{"formula": "Pd₄PbSb₃", "sg": "No. 187", "xc": "r2SCAN meta-GGA", "K0 [GPa]": 109}
{"formula": "LaNi₂PtB", "sg": "No. 74", "xc": "r2SCAN meta-GGA", "G-modulus [GPa]": 53, "modulus of elasticity [GPa]": 142}
{"formula": "RbCd(NO2)3", "sg": "R3", "xc": "r2SCAN+rVV10", "ρ_calc [g/cm^3]": 3.72, "decomposition energy ΔEd (compound minus competing phases) [meV atom⁻¹]": 98, "cohesive energy [eV per atom]": 3.82}
{"formula": "Sr7MgSn8F48", "sg": "Fm-3m", "xc": "r2SCAN0", "volume [Å3/atom]": 20}